Computed values

[r2SCAN with spin–orbit coupling] cubic La2Ti3O9 (I23, no. 197): spin-orbit split-off energy = 0.063 eV, valence-band spin splitting Δv = 0.00 meV, energy separation of the spin-split conduction bands = 0.00 meV
[r2SCAN with spin–orbit coupling] cubic LiCu3HfS4 (P-43m, no. 215): spin-orbit split-off energy = 0.096 eV, valence-band spin splitting Δv = 0.00 meV, energy separation of the spin-split conduction bands = 0.00 meV
[r2SCAN with spin–orbit coupling] LiAgI2 (P3m1): spin-orbit split-off energy = 0.57 eV, valence-band spin splitting Δv = 0.00 meV, energy separation of the spin-split conduction bands = 0.00 meV, conduction-band spin-splitting coefficient α = 0.18 eV Å
[r2SCAN with spin–orbit coupling] MgPo (F-43m): spin-orbit split-off energy = 2.58 eV, valence-band spin splitting Δv = 0.00 meV, energy separation of the spin-split conduction bands = 0.00 meV
[r2SCAN with spin–orbit coupling] monoclinic Ca2ZnAsP (P2_1/m, no. 11): spin-orbit split-off energy = 0.17 eV, valence-band spin splitting Δv = 0.00 meV, k-linear spin-splitting coefficient of the valence band = 0.00 eV Å, energy separation of the spin-split conduction bands = 0.00 meV, conduction-band spin-splitting coefficient α = 0.00 eV Å
[r2SCAN with spin–orbit coupling] cubic LiCa4B3N6 (Im-3m, no. 229): spin-orbit split-off energy = 0.013 eV, valence-band spin splitting Δv = 0.00 meV, k-linear spin-splitting coefficient of the valence band = 0.00 eV Å, energy separation of the spin-split conduction bands = 0.00 meV, conduction-band spin-splitting coefficient α = 0.00 eV Å
[r2SCAN with spin–orbit coupling] triclinic C22H32NiO4P2S4 (P-1, no. 2): spin-orbit split-off energy = 0.17 eV, valence-band spin splitting Δv = 0.00 meV, k-linear spin-splitting coefficient of the valence band = 0.00 eV Å, energy separation of the spin-split conduction bands = 0.00 meV, conduction-band spin-splitting coefficient α = 0.00 eV Å
[r2SCAN with spin–orbit coupling] rhombohedral ScIrF6 (R-3, no. 148): spin-orbit split-off energy = 0.77 eV, valence-band spin splitting Δv = 0.00 meV, k-linear spin-splitting coefficient of the valence band = 0.00 eV Å, energy separation of the spin-split conduction bands = 0.00 meV, conduction-band spin-splitting coefficient α = 0.00 eV Å
[r2SCAN with spin–orbit coupling] tetragonal Na2LiAsSe4 (I-4, no. 82): spin-orbit split-off energy = 0.22 eV, valence-band spin splitting Δv = 0.00 meV, k-linear spin-splitting coefficient of the valence band = 0.07 eV Å, energy separation of the spin-split conduction bands = 0.00 meV
[r2SCAN with spin–orbit coupling] Sr2BeZrS5 (Cmc21): spin-orbit split-off energy = 0.079 eV, valence-band spin splitting Δv = 18 meV, k-linear spin-splitting coefficient of the valence band = 0.22 eV Å, energy separation of the spin-split conduction bands = 0.00 meV
[r2SCAN with spin–orbit coupling] Cs2SiF6 (Fm-3m): spin-orbit split-off energy = 0.033 eV, valence-band spin splitting Δv = 0.00 meV, k-linear spin-splitting coefficient of the valence band = 0.00 eV Å, energy separation of the spin-split conduction bands = 0.00 meV, conduction-band spin-splitting coefficient α = 0.00 eV Å
[r2SCAN with spin–orbit coupling] tetragonal Na2MgGeSe4 (I-42m, no. 121): spin-orbit split-off energy = 0.22 eV, valence-band spin splitting Δv = 0.00 meV, energy separation of the spin-split conduction bands = 0.00 meV